Relaxed structures from a DFT study of Mg on Si's site next to O on C's site in SiC (P63mc); 4H polytype, on the hexagonal site of C and the quasi-cubic site of Si

They can include metastable forms, forms that only their symmetry keeps from distorting, and reference structures, such as a clean host or a free molecule. Many lattices were held, and may come from another functional. Learned potentials proposed many of the starting structures, and made any amorphous part.

A supercell with the defect (79 C, 1 Mg, 1 O and 79 Si atoms, charge -1, net moment 1 μB), relaxed in HSE06:
160
Lattice="-6.1558 10.6622 0 7.6948 -2.6655 -10.0772 -12.3116 -5.3311 0" pbc="T T T"
Si -3.073 -0.017 -10.069
Si 0.001 0.001 -10.075
Si -4.625 2.609 -10.037
Si -1.53 2.615 -10.034
C -6.158 -5.329 -8.189
C -3.081 -5.332 -8.19
C -7.699 -2.664 -8.194
C -4.618 -2.664 -8.192
C -1.534 -2.666 -8.194
C 1.543 -2.669 -8.192
C 4.617 -2.67 -8.193
C -9.228 0 -8.187
C -6.155 0 -8.19
C -3.074 -0.002 -8.184
C 0.002 0.002 -8.185
C 3.075 -0.001 -8.194
C -10.77 2.663 -8.194
C -7.69 2.666 -8.192
C -4.614 2.662 -8.176
C -1.54 2.664 -8.173
C 1.534 2.669 -8.188
C -6.154 5.33 -8.19
C 0.002 5.332 -8.184
C -3.076 5.317 -8.028
Si -4.62 -6.225 -7.567
Si -6.161 -3.553 -7.564
Si -3.074 -3.553 -7.566
Si 0.01 -3.558 -7.564
Si -7.696 -0.89 -7.558
Si -4.617 -0.889 -7.558
Si -1.534 -0.893 -7.557
Si 1.541 -0.9 -7.562
Si 4.611 -0.899 -7.568
Si -9.233 1.778 -7.562
Si -6.158 1.777 -7.552
Si 3.073 1.774 -7.565
Si -7.688 4.447 -7.564
Si 1.535 4.449 -7.558
Si -3.076 7.081 -7.552
Si -0.005 7.107 -7.562
Si -3.078 1.773 -7.541
Si 0.002 1.775 -7.548
Si -4.602 4.459 -7.535
Si -1.554 4.46 -7.534
C -7.7 -6.219 -5.675
C -9.241 -3.556 -5.671
C -6.166 -3.545 -5.675
C -3.069 -3.546 -5.676
C -10.769 -0.888 -5.66
C -7.695 -0.889 -5.665
C -4.618 -0.882 -5.673
C -1.538 -0.887 -5.664
C 1.537 -0.888 -5.662
C -12.313 1.776 -5.66
C -9.234 1.776 -5.664
C -6.159 1.779 -5.665
C -3.079 1.783 -5.656
C -0.002 1.775 -5.656
C -10.775 4.43 -5.676
C -7.696 4.441 -5.673
C -6.15 7.106 -5.666
C -4.637 4.433 -5.635
C -1.52 4.433 -5.634
C -3.076 7.124 -5.644
Si -6.15 -5.327 -5.062
Si -9.244 5.338 -5.061
Si -3.078 5.332 -5.053
Si -7.701 -2.667 -5.049
Si -4.615 -2.669 -5.044
Si -1.53 -2.668 -5.048
Si -12.307 -0.001 -5.031
Si -9.23 0 -5.038
Si -6.154 0.004 -5.044
Si -3.078 0.004 -5.042
Si 0 -0.002 -5.036
Si 3.079 -0.001 -5.045
Si -13.851 2.671 -5.039
Si -10.774 2.663 -5.045
Si -7.695 2.671 -5.043
Si -4.623 2.668 -5.028
Si -1.536 2.668 -5.027
Si 1.539 2.666 -5.039
Si -6.162 5.33 -5.034
Si -4.611 7.998 -5.036
C -10.776 -2.667 -3.151
C -7.702 -2.674 -3.169
C -6.157 0.014 -3.169
C -3.075 0.015 -3.167
C -7.696 2.669 -3.152
C -12.351 5.303 -3.162
C -9.196 5.308 -3.162
C -3.079 5.331 -3.15
C -7.687 7.99 -3.167
C -9.233 -5.331 -3.149
C -4.616 -2.601 -3.141
C -12.306 0.003 -3.142
C -9.231 -0.002 -3.147
C -0.001 -0.002 -3.146
C -13.846 2.664 -3.146
C -10.769 2.667 -3.147
C -4.62 2.665 -3.141
C -1.539 2.666 -3.142
C -6.161 5.336 -3.14
C -4.615 7.998 -3.146
Si -10.775 6.231 -2.997
Si -10.772 -4.444 -2.521
Si -7.693 -4.439 -2.522
Si -12.313 -1.776 -2.517
Si -9.234 -1.781 -2.516
Si -6.188 -1.75 -2.506
Si -3.042 -1.749 -2.506
Si -13.852 0.886 -2.523
Si -10.767 0.887 -2.517
Si -7.689 0.892 -2.519
Si -4.616 0.884 -2.52
Si -1.54 0.892 -2.513
Si -12.312 3.546 -2.518
Si -9.228 3.55 -2.519
Si -15.385 3.554 -2.521
Si -6.157 3.557 -2.519
Si -3.08 3.555 -2.519
Si -7.695 6.228 -2.518
Si -4.616 6.221 -2.522
Si -6.153 8.881 -2.514
C -6.312 -1.698 -0.694
C -9.072 8.966 -0.693
C -10.755 -4.443 -0.625
C -12.318 -1.77 -0.622
C -9.267 -1.786 -0.622
C -13.854 0.887 -0.624
C -10.771 0.886 -0.621
C -7.705 0.917 -0.624
C -4.614 0.886 -0.627
C -1.52 0.916 -0.619
C -12.3 3.542 -0.618
C -15.37 3.555 -0.624
C -9.241 3.554 -0.619
C -6.161 3.561 -0.622
C -3.083 3.557 -0.623
C -13.794 6.222 -0.623
C -7.747 6.226 -0.618
C -4.628 6.223 -0.624
C -6.116 8.878 -0.619
O -10.773 5.95 -0.425
Mg -10.771 7.963 -0.052
Si -13.851 -2.658 -0.003
Si -10.786 -2.665 -0.003
Si -7.695 -2.637 -0.011
Si -12.314 -0.001 -0.003
Si -9.228 -0.005 -0.007
Si -6.168 -0.014 -0.018
Si -3.06 -0.014 -0.018
Si -16.913 2.668 -0.001
Si -13.85 2.657 0
Si -4.621 2.657 -0.007
Si -15.369 5.331 -0.003
Si -6.175 5.334 0
Si -3.088 5.328 -0.005
Si -7.691 8.028 -0.008
Si -6.15 10.659 -0.008
